bare TiO2(110) in the rutile structure, ordered monolayer of the carboxylic acid C7HF5O2 (R-COOH → RCOO* + H*, R = pentafluorophenyl, H* on a surface anion), packing density 2.09 molecules/nm², 2 per supercell by rev-vdW-DF2 (remark: this kind of calculation missed its lab check; sensitive to the slab's thickness; such tilts were far too large) → average tail tilt angle from the surface normal 28.5 °
adsorbate-free Cu(111), C atom (bonded to H and 2 C; one of 2 alike) of intact adsorbed ScCp3, at a coverage of 1.14/nm² by r2SCAN+rVV10 (remark: partly dissociated, with a bond stretched by over 18%) → r(C-H) 1.08 Å, minimum bond distance r_min(C–C) 1.41 Å, maximum C–C bond length 1.43 Å, z coordinate relative to the highest non-hydrogen atom of the slab without adsorbate 2.4 Å
m-HfO2, Y(Hf)–Cu(i) center, charge -1, spin 1/2, about C1 symmetry, nucleus: O with 1 Cu at 1.97 Å and 3 Hf at 2.12 to 2.16 Å, 1.97 Å from the atom with the most spin by HSE06 hybrid DFT (remark: this charge is never the stable one) → isotropic ¹⁷O HFCC -30.2 MHz, axial component of the ¹⁷O hyperfine tensor, (A∥ − A_iso)/2 -12.0 MHz, ¹⁷O CQ -1.61 MHz, quadrupolar asymmetry parameter ηQ 0.68, spin-up minus spin-down electron count in the atom's Voronoi cell 0.072 electrons, net s-electron spin within the atom's projector augmented-wave sphere 0.004 electrons
wurtzite GaN [P63mc, No. 186], B(Ga)–Mn(Ga) center, charge +2, Cs symmetry, local vibrational mode: the 7th highest of 8 found about its light atoms, in a phonon gap by r2SCAN meta-GGA → proportion of the vibrational mode's kinetic energy carried by an N neighbour 1.53 Å away from the B of the defect (greatest share of 3 such neighbours) 0.26, proportion of the vibrational mode's kinetic energy carried by an N neighbour 1.53 Å away from the B of the defect (2nd greatest share of 3 such neighbours) 0.26, kinetic energy distribution (KED) fraction for the B atom in the defect 0.19, proportion of the vibrational mode's kinetic energy carried by an N neighbour 1.53 Å away from the B of the defect (3rd greatest share of 3 such neighbours) 0.11
single W adatom on the Mo(211) surface by transition-state theory on RPBE with r2SCAN+rVV10's prefactor (remark: the same calculation in r2SCAN+rVV10 missed its lab check on barriers; the adatom is metastable, as it's lower once it enters or rearranges the surface) → single-path hopping rate in the second most favourable direction at 25 °C 5.8e-30 s⁻¹, single-path hopping rate in the second most favourable direction at 100 °C 1.2e-21 s⁻¹, single-path hopping rate in the second most favourable direction at 250 °C 3.8e-12 s⁻¹, single-path hopping rate in the second most favourable direction at 400 °C 7e-07 s⁻¹
α-PdCl2(110), top Pd atom (originally bonded to 4 Cl) carrying 2 Me2amd (the surface has 2 Cl fewer; Me2amd = N,N'-dimethylacetamidinate), 1.55 nm² cell by r2SCAN+rVV10 → Bader charge on Pd 0.75 e, total Bader charge of the ligands -0.38 e, displacement of the Pd atom away from the surface 1.67 Å, shortest Pd–surface bond length 2.32 Å, residual coordination number of the Pd atom to the surface 2
ZnS (wurtzite), Ca content 4.17% of cation sites, zero stress, one Zn46Ca2S48 special quasirandom structure (SQS), single-domain by HSE06 hybrid DFT (remark: not checked against measurements) → piezoelectric charge coefficient (d33) 3.1 pm/V, piezoelectric charge coefficient (d31) -1.7 pm/V, piezoelectric charge coefficient (d15) -4.1 pm/V, film piezoelectric modulus d33,f under substrate clamping, along c 1.92 pm/V
GaF3 (amorphous), reaction Ga* + PMe3(g) → Ga(PMe3)* at a top Ga atom (originally bonded to 5 F), periodic surface cell, 1.39 nm² in area by ωB97M-V//r2SCAN+rVV10 (remark: not checked against measurements; a state may be metastable; one site of one small amorphous model) → reaction energy for uptake of the ligand -1.79 eV